Calculated properties

According to PBEsol, Heusler YAu2In has a density of states within about 0.2 eV of the Fermi level of 0.410 states/eV per atom and a mean Fermi velocity of 8.353 10⁵ m/s. At the PBEsol level, Ni3In3Sn2 (space group Pmm2) shows a density of states within about 0.2 eV of the Fermi level of 0.443 states/eV per atom. According to PBEsol, Ag4Se3 (space group R-3m, No. 166) has a density of states within about 0.2 eV of the Fermi level of 0.615 states/eV per atom. According to MS2, tetragonal TaRu (+3.6% strain along the [100] axis, no transverse cell relaxation) has a density of states within about 0.2 eV of the Fermi level of 1.055 states/eV per atom and a mean Fermi velocity of 4.500 10⁵ m/s. According to PBE+SOC, In2Ag3Sn2 (space group C2/m, No. 12) (shear strain of +2.25% between the [100] and [010] directions) has a density of states within about 0.2 eV of the Fermi level of 0.336 states/eV per atom, an energy relative to the unstrained cell of 0.498 meV/atom and a shear stress of 0.169 GPa. According to PW91, Sn (space group Cmmm) has a density of states within about 0.2 eV of the Fermi level of 0.540 states/eV per atom and a mean Fermi velocity of 13.69 10⁵ m/s. At the rev-vdW-DF2 level, GeIn2Te4 (space group R3m, No. 160) shows a density of states within about 0.2 eV of the Fermi level of 0.258 states/eV per atom. At the PBEsol level, CrFeN2 (space group P-4m2, No. 115) (fixed VFeN2 cell) shows a density of states within about 0.2 eV of the Fermi level of 0.870 states/eV per atom, a mean Fermi velocity of 2.328 10⁵ m/s and a spin polarisation near the Fermi level of 11.66 %. At the SCAN level, Mo3Pt (space group Pm-3m, No. 221) shows a density of states within about 0.2 eV of the Fermi level of 0.705 states/eV per atom. According to MS2, CaAu2Si2 (space group I4/mmm, No. 139) (fixed LaAu2Si2 cell) has a density of states within about 0.2 eV of the Fermi level of 0.274 states/eV per atom. According to PBE, LaIr5 (space group P6/mmm, No. 191) has a density of states within about 0.2 eV of the Fermi level of 1.254 states/eV per atom. According to LDA, NbCo2 (space group Fd-3m, No. 227) has a density of states within about 0.2 eV of the Fermi level of 1.496 states/eV per atom. According to r2SCAN, NiAs-type molybdenum mononitride (space group P63/mmc, No. 194) (ε_[0001] = +2.25%, uniaxial) has a density of states within about 0.2 eV of the Fermi level of 0.469 states/eV per atom and a mean Fermi velocity of 7.243 10⁵ m/s. According to PBE, CrMoC2 (space group Pmm2) has a density of states within about 0.2 eV of the Fermi level of 0.278 states/eV per atom and a mean Fermi velocity of 4.018 10⁵ m/s. At the rSCAN level, Mo2CrN3 (space group P-3m1) (at 1.5 GPa) shows a density of states within about 0.2 eV of the Fermi level of 0.480 states/eV per atom, a spin polarisation near the Fermi level of 19.62 % and a largest spin moment on one atom of 2.729 μB. At the PBEsol level, CoNi3Al4 (space group P4/mmm) (at 3 GPa) shows a density of states within about 0.2 eV of the Fermi level of 0.465 states/eV per atom.